Compound, System, Functional, Remark, Result
HfO2 (polar orthorhombic Pca2₁) doped with Mg on 3.12% of the cation sublattice and charge-balanced by vacancies on 1.56% of O sites, "(111) film, +3% biaxial strain, Hf31MgO63 SQS cell, homogeneous polarization switching with polar and spacer layers interchanged", DFT-r2SCAN, not checked against measurements, "energy of the reversed state relative to the start, with the dopants left in place 7.9 meV per formula unit; spontaneous polarization (half the charge switched along c) 37.9 μC/cm²"
"Ce-substituted Pca2₁ ZrO2, 6.25% of cation sites", "(111) film, +3% biaxial strain, Zr30Ce2O64 SQS cell, homogeneous polarization switching with polar and spacer layers interchanged", DFT-PBEsol, not checked against measurements, "energy of the reversed state relative to the start, with the dopants left in place 0.0 meV per formula unit; spontaneous polarization (half the charge switched along c) 40.7 μC/cm²"
polar orthorhombic (Pca21) ZrO2 with Ti on 6.25% of the cation sites, "(001) film at +1% biaxial strain, one quasi-random Zr30Ti2O64 cell, uniform polarization reversal through the tetragonal structure", DFT-PBEsol, not checked against measurements; the tetragonal structure is distorted, "energy of the reversed state relative to the start, with the dopants left in place 2.9 meV per formula unit; spontaneous polarization (half the charge switched along c) 48.5 μC/cm²"
ZrO2 in the polar orthorhombic Pca2_1 structure with Al replacing 6.25% of the cations and O vacancies on 1.56% (compensating) and 1.56% (uncompensated) of the O sites, "zero stress, one Zr30Al2O62 SQS supercell, coherent switching path through the t-phase", DFT-PBEsol, not checked against measurements, "energy of the reversed state relative to the start, with the dopants left in place 50.3 meV per formula unit; spontaneous polarization (half the charge switched along c) 44.1 μC/cm²"
HfO2 (polar orthorhombic Pca2₁) doped with Y on 6.25% of the cation sublattice and charge-balanced by vacancies on 1.56% of O sites, "fully relaxed at zero stress, one Hf30Y2O63 special quasirandom structure, uniform switching path that exchanges the polar and spacer layers", DFT-PBEsol, not checked against measurements, "energy of the reversed state relative to the start, with the dopants left in place 16.7 meV per formula unit; spontaneous polarization (half the charge switched along c) 49.2 μC/cm²"
"Ce-substituted Pca2₁ Hf0.5Zr0.5O2, 6.25% of cation sites", "(111) film, +2% biaxial strain, Hf15Zr15Ce2O64 SQS cell, homogeneous polarization switching with polar and spacer layers interchanged", r2SCAN+rVV10, not checked against measurements, "energy of the reversed state relative to the start, with the dopants left in place 0.3 meV per formula unit; spontaneous polarization (half the charge switched along c) 46.4 μC/cm²; spontaneous polarization (normal to the film) 26.4 μC/cm²"
"Ce-substituted Pca2₁ Hf0.5Zr0.5O2, 6.25% of cation sites", "fully relaxed at zero stress, one Hf15Zr15Ce2O64 special quasirandom structure, uniform switching path that exchanges the polar and spacer layers", DFT-PBEsol, not checked against measurements, "energy of the reversed state relative to the start, with the dopants left in place -0.3 meV per formula unit; spontaneous polarization (half the charge switched along c) 51.7 μC/cm²"
ferroelectric Pca21-phase Hf0.25Zr0.75O2 with uncompensated V_O (6.25% of O sites), "fully relaxed at zero stress, one Zr24Hf8O60 special quasirandom structure, uniform switching path that exchanges the polar and spacer layers", DFT-r2SCAN, not checked against measurements; an electronic state is unsure, "energy of the reversed state relative to the start, with the dopants left in place 17.3 meV per formula unit"
"Zr-doped Pca21 HfO2, 75% of cation sites, with (010)-layered dopants occupying adjacent cation planes in sequence", "uniform switching with interconversion of polar and spacer layers, Zr24Hf8O64 supercell, no external stress", r2SCAN+rVV10, not checked against measurements, "energy of the reversed state relative to the start, with the dopants left in place 0.0 meV per formula unit; spontaneous polarization (half the charge switched along c) 53.8 μC/cm²"
polar orthorhombic (Pca21) ZrO2 with Y on 6.25% of the cation sites and Ta on 6.25% of the cation sites, "stress-free, one quasi-random Zr28Y2Ta2O64 cell, uniform polarization reversal with the polar and spacer layers swapping roles", DFT-PBEsol, not checked against measurements, "energy of the reversed state relative to the start, with the dopants left in place -1.7 meV per formula unit; spontaneous polarization (half the charge switched along c) 53.9 μC/cm²"
polar Pca2₁ phase of HfO2 with 6.25 cat.% Ca and 6.25 cat.% Mo, "fully relaxed at zero stress, one Hf28Ca2Mo2O64 special quasirandom structure, uniform switching path that exchanges the polar and spacer layers", r2SCAN+rVV10, not checked against measurements, "energy of the reversed state relative to the start, with the dopants left in place -3.9 meV per formula unit; spontaneous polarization (half the charge switched along c) 53.8 μC/cm²"
Hf0.5Zr0.5O2 (polar orthorhombic Pca2₁) doped with Y on 6.25% of the cation sublattice and charge-balanced by vacancies on 1.56% of O sites, "(001) film, +2% biaxial strain, Hf15Zr15Y2O63 SQS cell, homogeneous polarization switching with polar and spacer layers interchanged", DFT-PBEsol, not checked against measurements, "energy of the reversed state relative to the start, with the dopants left in place 9.3 meV per formula unit; spontaneous polarization (half the charge switched along c) 41.9 μC/cm²"
polar orthorhombic (Pca21) Hf0.5Zr0.5O2 with Ti on 6.25% of the cation sites, "(111) film at +3% biaxial strain, one quasi-random Hf15Zr15Ti2O64 cell, uniform polarization reversal with the polar and spacer layers swapping roles", r2SCAN+rVV10, not checked against measurements, "energy of the reversed state relative to the start, with the dopants left in place 0.4 meV per formula unit; spontaneous polarization (half the charge switched along c) 37.6 μC/cm²; spontaneous polarization (normal to the film) 21.3 μC/cm²"
Hf0.5Zr0.5O2 (polar orthorhombic Pca2₁) doped with Ca on 3.12% of the cation sublattice and charge-balanced by vacancies on 1.56% of O sites, "(111) film, +2% biaxial strain, Zr16Hf15CaO63 SQS cell, homogeneous polarization switching with polar and spacer layers interchanged", DFT (LDA), not checked against measurements, "energy of the reversed state relative to the start, with the dopants left in place 12.5 meV per formula unit; spontaneous polarization (half the charge switched along c) 47.8 μC/cm²"
Hf0.5Zr0.5O2 (polar orthorhombic Pca2₁) doped with Cd on 3.12% of the cation sublattice and charge-balanced by vacancies on 1.56% of O sites, "fully relaxed at zero stress, one Zr16Hf15CdO63 special quasirandom structure, uniform switching path that exchanges the polar and spacer layers", DFT (LDA), not checked against measurements, "energy of the reversed state relative to the start, with the dopants left in place 16.9 meV per formula unit; spontaneous polarization (half the charge switched along c) 53.1 μC/cm²"
polar orthorhombic (Pca21) Hf0.5Zr0.5O2 with Lu on 12.5% of the cation sites and Ta on 12.5% of the cation sites, "stress-free, one quasi-random Hf12Zr12Lu4Ta4O64 cell, uniform polarization reversal with the polar and spacer layers swapping roles", DFT-PBEsol, not checked against measurements, "energy of the reversed state relative to the start, with the dopants left in place -5.5 meV per formula unit; spontaneous polarization (half the charge switched along c) 54.1 μC/cm²"
polar Pca2₁ phase of ZrO2 with 3.12 cat.% Sc and 3.12 cat.% Ta, "fully relaxed at zero stress, one Zr30ScTaO64 special quasirandom structure, uniform switching path that exchanges the polar and spacer layers", DFT-PBEsol, not checked against measurements, "energy of the reversed state relative to the start, with the dopants left in place -0.3 meV per formula unit; spontaneous polarization (half the charge switched along c) 54.4 μC/cm²"
HfO2 (polar orthorhombic Pca2₁) doped with Mg on 6.25% of the cation sublattice and charge-balanced by vacancies on 3.12% of O sites, "fully relaxed at zero stress, one Hf30Mg2O62 special quasirandom structure, uniform switching path that exchanges the polar and spacer layers", DFT (LDA), not checked against measurements, "energy of the reversed state relative to the start, with the dopants left in place 40.1 meV per formula unit; spontaneous polarization (half the charge switched along c) 48.8 μC/cm²"
Hf0.5Zr0.5O2 (polar orthorhombic Pca2₁) doped with Al on 6.25% of the cation sublattice and charge-balanced by vacancies on 1.56% of O sites, "(111) film, 0% biaxial strain, Hf15Zr15Al2O63 SQS cell, homogeneous polarization switching with polar and spacer layers interchanged", DFT-r2SCAN, not checked against measurements, "energy of the reversed state relative to the start, with the dopants left in place 20.6 meV per formula unit; spontaneous polarization (half the charge switched along c) 38.9 μC/cm²"
"Ge-substituted Pca2₁ ZrO2, 6.25% of cation sites", "(001) film, +1% biaxial strain, Zr30Ge2O64 SQS cell, homogeneous polarization switching with polar and spacer layers interchanged", DFT-PBEsol, not checked against measurements, "energy of the reversed state relative to the start, with the dopants left in place 0.0 meV per formula unit; spontaneous polarization (half the charge switched along c) 40.4 μC/cm²"
ZrO2 (polar orthorhombic Pca2₁) doped with Sc on 6.25% of the cation sublattice and charge-balanced by vacancies on 1.56% of O sites, "ε = -2% (biaxial), (111) film, Zr30Sc2O63 SQS supercell, uniform P reversal along the tetragonal-mediated path", DFT-r2SCAN, not checked against measurements, "energy of the reversed state relative to the start, with the dopants left in place 0.7 meV per formula unit; spontaneous polarization (half the charge switched along c) 51.0 μC/cm²"
polar Pca2₁ phase of HfO2 with 6.25 cat.% Gd and 6.25 cat.% Nb, "fully relaxed at zero stress, one Hf28Gd2Nb2O64 special quasirandom structure, uniform switching path that exchanges the polar and spacer layers", DFT (LDA), not checked against measurements, "energy of the reversed state relative to the start, with the dopants left in place -1.7 meV per formula unit; spontaneous polarization (half the charge switched along c) 56.5 μC/cm²"
"polar orthorhombic Hf0.5Zr0.5O2 whose cation sites are 3.12% Y and 3.12% Ga, with 1.56% of the O sites vacant to compensate", "zero stress, one Hf15Zr15YGaO63 SQS supercell, coherent switching path through the t-phase", DFT (LDA), not checked against measurements, "energy of the reversed state relative to the start, with the dopants left in place 23.6 meV per formula unit; spontaneous polarization (half the charge switched along c) 49.9 μC/cm²"
polar Pca2₁ phase of ZrO2 with 6.25 cat.% Sc and 6.25 cat.% Ta, "fully relaxed at zero stress, one Zr28Sc2Ta2O64 special quasirandom structure, uniform switching path that exchanges the polar and spacer layers", DFT-PBEsol, not checked against measurements, "energy of the reversed state relative to the start, with the dopants left in place 1.1 meV per formula unit; spontaneous polarization (half the charge switched along c) 54.6 μC/cm²"